Computed values

Task: estimate the LAK ΔSCF on r2SCAN geometries result for an O atom (neighbours Zn at 1.95 Å (which has 5 O), Zn at 1.96 Å (4 O), Zn at 2.07 Å (4 O), In at 2.20 Å (4 O); 3.38 Å from the defect) at an O vacancy (charge 0; the missing O was bonded to 2 In and 2 Zn; nearest metals Zn at 1.7 Å, In at 1.7 Å, In at 2.3 Å, Zn at 3.0 Å and Ga at 3.5 Å) in amorphous mixed oxide of indium, gallium and zinc in the atomic proportions 1:1:2 (remark: not checked against measurements; a learned potential made the glass; the structure isn't a minimum in HSE06).
Answer: core-level O 1s binding-energy shift (relative to its element's mean in the defect-free film) -0.10 eV